First-principles data

compound  space group  case  method  remark  result
MoPt3  Pm-3m  -1.5% (001) biaxial strain  PBEsol+DMFT  -  largest lasting moment of a d shell in the paramagnet 0.727 μB; largest instantaneous moment of a d shell 1.945 μB; mass enhancement of the quasiparticles 1.351
YLuFe2In4  Amm2  -  r2SCAN meta-GGA  -  magnetic moment 0.56 μB per atom
CsNa2NbSe4  I-42m  -  PET-MAD-S 1.6+D3(BJ) (machine-learned potential)  -  lowest optical phonon at the zone centre (negative if imaginary) 37.03 cm⁻¹
AlNbCN  P4/mmm  -  PET-OMat-S (machine-learned potential)  -  bulk modulus 244 GPa
ilmenite-type ZnTiO3  -  +3% (0001) biaxial strain  mBJ  -  electron effective mass 3.01 electron masses
Ba2LiAg3Sn4  P-4m2  -  r2SCAN meta-GGA  -  density of states within about 0.2 eV of the Fermi level 0.517 states/eV per atom
WCuRu3  Cm  -  PET-OMat-S (machine-learned potential)  without LO-TO splitting  highest zone-center phonon 220 cm⁻¹
ScHf2Fe9  R-3m  +1.5% (0001) biaxial strain  r2SCAN meta-GGA  -  magnetic moment 1.49 μB per atom
CuBC4N4  P-43m  -  CAM-B3LYP  -  theoretical band gap 7.96 eV
monteponite (CdO)  -  +2% (001) biaxial strain  r2SCAN meta-GGA  -  density of states within about 0.2 eV of the Fermi level 0.044 states/eV per atom; energy relative to the unstrained cell 6.412 meV/atom; mean in-plane stress, positive in tension 3.745 GPa
HgMg4S2Te3  R3m  -  r2SCAN meta-GGA  -  theoretical band gap 0.87 eV
ZnTi2Te4  C2/m  -  optB88-vdW  -  density of states within about 0.2 eV of the Fermi level 0.854 states/eV per atom